compound; symmetry; experiment; theory; result
Li3Sr2NbN4; Pnnm; -; DFT (r2SCAN); E_form -1.04 eV per atom
tetragonal Ca₂Ga₃GeZn₄; P-4m2; -; DFT (r2SCAN); N(EF) 0.32 per eV per atom
rhombohedral Bi₂CdO₆Zr; R3; -; DFT (r2SCAN); "mn* parallel to the (001) plane 1.0 mₑ; electron effective mass along c 0.65 mₑ"
orthorhombic AgBa₂PuS₅; Cmc2₁; -; r2SCAN+rVV10; "⟨q_Bader⟩(Ag) 0.40 e; ⟨q_Bader⟩(Ba) 1.48 e; ⟨q_Bader⟩(Pu) 1.93 e; ⟨q_Bader⟩(S) -1.06 e"
monoclinic Ho₄N₂S₃; C2/m; -; r2SCAN shifted to the HSE06 gap; "refractive index in the long-wavelength limit 2.40; electronic part of the relative permittivity (εel) 5.78; index of refraction n for 589 nm light 2.54; long-wavelength birefringence 0.050; refractive-index anisotropy at 589 nm 0.065; direct absorption onset at α = 1 μm⁻¹ 3.25 eV"
monoclinic IrSr₂Zn₂; C2/m; -; DFT (r2SCAN); N(EF) 0.44 per eV per atom
Ru5CuGa6; Immm; -; DFT (r2SCAN); "intensity reflection coefficient at 450 nm 44 %; intensity reflection coefficient at 550 nm 48 %; intensity reflection coefficient at 633 nm 50 %; intensity reflection coefficient at 650 nm 50 %"
rhombohedral CuS₂V; R3m; -; DFT (r2SCAN); "pressure coefficient of the band gap dE_g/dP 4.5 meV/GPa; calculated hydrostatic deformation potential of the gap (dE_g/dlnV) -0.39 eV; calculated volume deformation potential of the minimum direct band gap 0.32 eV; d ln μ/d ln V of the magnetic moment μ 3.47; bulk modulus −V(∂P/∂V) 87.5 GPa"
tetragonal Cu₂Pd₅Ti; I4/mmm; -; DFT (r2SCAN); "n(Ti 3d) per atom summed over filled states 2.6; occupied Ti 3d band centre relative to EF -2.77 eV; n(Pd 4d) per atom summed over filled states 9.3; occupied Pd 4d band centre relative to EF -3.19 eV; n(Cu 3d) per atom summed over filled states 9.8; occupied Cu 3d band centre relative to EF -2.36 eV"
triclinic Cl₈In₂SnU; P-1; -; r2SCAN+rVV10 shifted to the HSE06 gap; "n (λ = 589 nm, E at 32° to a) 2.01; refractive index at 589 nm at 36° to the c axis 2.11; principal refractive index at 589 nm (47° from b) 2.12"
orthorhombic Cu₂Zn; Cmmm; -; DFT (r2SCAN); ρλ product along the least favorable axis 8.27 ×10⁻¹⁶ Ω m²
hexagonal barium titanate; -; "density = 5.8 g/cm³ (hexagonal); BaTiO3 (P4mm): shear modulus = 37 GPa (298 K), Young's modulus = 110 GPa (ceramic, poled), Poisson's ratio = 0.31 (ceramic, density 5.5 g/cm3); BaTiO3 (tetragonal, P4mm): bulk modulus = 162.8 GPa (single crystal, 298 K, Reuss value from single-crystal elastic constants)"; DFT (r2SCAN); "modulus of elasticity in shear 85.3 GPa; Young modulus 216 GPa; Poisson ratio 0.27; density 5.86 g/cm3; bulk modulus −V(∂P/∂V) 155 GPa; elastic anisotropy (universal index) 0.21"